Calculations on Au3Pd (P63/mmc) with r2SCAN meta-GGA yield a density ρ of 17.17 g/cc, a mean NN distance of 2.847 angstrom, a unit-cell parameter a of 5.728 angstrom, a c-axis lattice parameter of 4.746 angstrom and a mean bond length between the Pd site and its 12 nearest neighbours of 2.874 angstrom.
With r2SCAN meta-GGA, we obtain for Sr2SiF8 (C2/m) (+3% uniaxial strain along [001], other dimensions held) a lowest ω_opt(Γ) (< 0 if imaginary) of 79.72 cm⁻¹.
With r2SCAN meta-GGA, we obtain for AlNiCu2 (Pmm2) a density ρ of 7.554 g/cc, a mean NN distance of 2.466 angstrom, a unit-cell parameter a of 2.709 angstrom, a unit-cell parameter b of 3.262 angstrom, a c-axis lattice parameter of 5.292 angstrom and a mean bond length between the Al site and its 12 nearest neighbours of 2.563 angstrom.
With WC, we obtain for K3Tl2InI6 (Cm) a me* of 0.35 mₑ.
Calculations on AgNaSn2Br6 (R3) with GGA-PBEsol yield a lowest ω_opt(Γ) (< 0 if imaginary) of 33.01 cm⁻¹, a relative permittivity εr (electronic contribution, averaged over directions) of 5.292 and a static refractive index n(0) averaged over directions of 2.300.
With DD-r2SCANH, we obtain for Cs2CaCd2Se4 (C2/m) (-3% biaxial strain in the (010) plane, other dimensions held) a calculated min. direct gap of 3.178 eV.
With HSE06 hybrid DFT, we obtain for OsTeSe (Pmn21) (on the lattice of FeTeSe) a calculated min. direct gap of 1.619 eV.
Calculations on YRu2AlSi (I4mm) with GGA-PBEsol yield a heat of formation of -0.67 eV atom⁻¹.